PBEsol predicts that a two-dimensional structure of ReSeTe has a near-Fermi-level density of states (DOS, window half-width ≈ 0.2 eV) of 0.863 states/eV per atom. r²SCAN gives CrFeGe (P$\bar{6}$2m) a near-Fermi-level density of states (DOS, window half-width ≈ 0.2 eV) of 1.109 states/eV per atom, a spin polarization P close to the Fermi level of -16.03 % and a maximum atom-resolved spin moment of 2.564 μB. PBEsol predicts that RuGa (P4/mmm) (at 3 GPa) has a near-Fermi-level density of states (DOS, window half-width ≈ 0.2 eV) of 0.912 states/eV per atom and a mean Fermi speed of 4.726 10⁵ m/s. PBEsol predicts that Pt$_{4}$GeSi$_{3}$ (Pm) (-1.2% uniaxial strain along [100]) has a near-Fermi-level density of states (DOS, window half-width ≈ 0.2 eV) of 0.229 states/eV per atom, a strain energy of 1.275 meV atom⁻¹ and an axial stress under uniaxial loading (tensile positive) of -2.207 GPa.